According to HSE06 hybrid DFT, Nb2Mg2O7 (C2/m, monoclinic) has a theoretical band gap of 5.13 eV.